Simulation summary

crystal	symmetry	case	functional	average nearest-neighbor distance [angstrom]	extent of the slab's atomic coordinates along the surface normal [angstrom]	minimum distance between any two atoms [angstrom]
BiGa3	P6_3/mmc	(0001) face, slab thickness = 4.6 Å	DFT-PBEsol	2.927	3.168	2.880